Calculated properties

r2SCAN+rVV10 predicts that a shorted capacitor of wurtzite Al0.75Sc0.25N (0001) between Ni(111) electrodes (8 cation planes thick, ordered alloy with zigzag chains of the rarer cation, fcc Ni strained to fit the film, abrupt single-domain model, at the interface that the polarization points away from) (remark: not checked against measurements) has an interfacial Sc–Ni contact density (Sc in the film, Ni in the electrode) of 11.1 per nm², a length of the shortest contact between scandium in the film and nickel in the electrode of 2.61 Å and a mean interfacial bond length between film Sc and electrode Ni of 2.98 Å.